Calculated properties

r²SCAN gives an In atom (bonded to 6 O; 3.90 Å from the defect) at interstitial H (charge -1; as H on metal; nearest metals Ga at 1.7 Å, Zn at 1.8 Å, Zn at 2.6 Å, In at 3.0 Å and Ga at 3.1 Å) in amorphous InGaZnO4 (cooled at 270 K/ps) (remark: such values missed their lab check, which had only other elements; a learned potential made the glass; usually not the lowest form at this charge) a quadrupole coupling constant C_Q of ¹¹⁵In of 193 MHz and an EFG asymmetry parameter η of 0.47.